Simulation summary

The reaction ZrCl4 → ZrCl3* + Cl* (dissociative adsorption) on bare, siloxane-bridged (0001) surface of α-quartz SiO2 (A_cell = 1.44 nm²) was studied in transition-state theory on r2SCAN+rVV10 (remark: this method missed its lab check on barriers; may be largely strain), where its log10 k for the surface reaction of the adsorbed reactant (k in s⁻¹, 300 °C) equals -22.3 and its log10 k for the surface reaction of the adsorbed reactant (k in s⁻¹, 400 °C) equals -17.2.